Calculated properties

scheelite-type NaTcO₄ (I4₁/a, No. 88) by HSE → computed band-gap energy 4.21 eV